DFT results

Crystal & Space group & Theory & Result \\
\hline
Ca1 Co1 La1 Nb1 O6 & Pc, No. 7 & r2SCAN+U & mean Bader charge (Ca) 1.61 e; mean Bader charge (La) 2.16 e; mean Bader charge (Co) 1.42 e; mean Bader charge (Nb) 2.81 e; mean Bader charge (O) -1.33 e \\
YRhB4 & Pbam & r2SCAN meta-GGA & mean Bader charge (Y) 1.82 e; mean Bader charge (Rh) -0.16 e; mean Bader charge (B) -0.42 e \\